First-principles data

[optB86b-vdW] Sr3Fe2O5 in Immm: magnetic moment per atom = 0.50 μ_B/atom